DFT results

TbSCl (P21/c) was studied in r²SCAN+rVV10, where its density equals 5.12 g/cm³ and its energy above competing phases equals 0 meV/atom.
Within r2SCAN, CuGeAsS (Pmn2₁, orthorhombic) is found to have a density of 5.02 g/cm³, an energy above competing phases of -15 meV/atom and a cohesive energy of 3.66 eV/atom.
Ca6MgAg2 (Immm) was studied in r2SCAN, where its density equals 2.69 g/cm³, its energy above competing phases equals 10 meV/atom, its cohesive energy equals 2.39 eV/atom and its states at Fermi level equals 0.89 per eV per atom.
CaHg2Se2S (Cmc21) was studied in r²SCAN+rVV10, where its density equals 5.90 g/cm³, its energy above competing phases equals 179 meV/atom and its cohesive energy equals 2.85 eV/atom.
When Bi12GeO20 (I23) is measured, the density is 9.22 g/cm³. Within r2SCAN, Bi12GeO20 (I23) is found to have a density of 9.10 g/cm³, an energy above competing phases of -19 meV/atom and a cohesive energy of 4.03 eV/atom.
Within r2SCAN, Y₃Zr₂Sb₃ (P6₃/mcm, hexagonal) is found to have a density of 6.68 g/cm³, an energy above competing phases of 44 meV/atom, a cohesive energy of 4.94 eV/atom and a states at Fermi level of 0.52 per eV per atom.
Within r²SCAN+rVV10, Bi₃SbTe₆ (P2₁/m, monoclinic) is found to have a density of 7.04 g/cm³, an energy above competing phases of 43 meV/atom and a cohesive energy of 2.71 eV/atom.
AuScSe₂ (R-3m, rhombohedral) was studied in r2SCAN, where its density equals 6.35 g/cm³, its energy above competing phases equals 75 meV/atom and its cohesive energy equals 4.32 eV/atom.
Within r2SCAN, Gd₃Y₅O₁₂ (P1, triclinic) is found to have a density of 6.04 g/cm³, an energy above competing phases of 1 meV/atom and a cohesive energy of 7.15 eV/atom.
Within r2SCAN, Rh₃CuAl₂ (P-3m1, trigonal) is found to have a density of 9.08 g/cm³, an energy above competing phases of 5 meV/atom, a cohesive energy of 5.37 eV/atom and a states at Fermi level of 0.44 per eV per atom.
NiAsO3 (P-31m) was studied in r²SCAN+U, where its density equals 4.80 g/cm³ and its energy above competing phases equals 89 meV/atom.
As measured, Zn2SiO4 (rhombohedral, R-3) has a density of 4.2 g/cm³. Zn₂SiO₄ phase III was studied in r2SCAN, where its density equals 4.27 g/cm³, its energy above competing phases equals 14 meV/atom and its cohesive energy equals 4.96 eV/atom.
V₆Ni₁₆Si₇ (Fm-3m, cubic) was studied in r2SCAN, where its density equals 7.20 g/cm³, its energy above competing phases equals -19 meV/atom, its cohesive energy equals 5.16 eV/atom and its states at Fermi level equals 0.64 per eV per atom.
Mg₂ZnBN₃ (P6₃/mmc, hexagonal) was studied in r2SCAN, where its density equals 3.27 g/cm³, its energy above competing phases equals 12 meV/atom and its cohesive energy equals 4.50 eV/atom.
HgBeS₂ (I-42d, tetragonal) was studied in r²SCAN+rVV10, where its density equals 5.99 g/cm³, its energy above competing phases equals 41 meV/atom and its cohesive energy equals 3.39 eV/atom.
Measurements on AgGaTe2 (I-42d) find a density of 6.05 g/cm³ (chalcopyrite, X-ray) and a cohesive energy of 2.81 eV per atom (mass spectrometry). Within r²SCAN+rVV10, AgGaTe₂ (I-42d, tetragonal) is found to have a density of 5.96 g/cm³, an energy above competing phases of -25 meV/atom and a cohesive energy of 3.10 eV/atom.